Calculated properties

CuPt-ordered InP0.5As0.5 by PET-MAD-S 1.6+D3(BJ) (machine-learned potential) → mean atomic volume 26.6 Å³/atom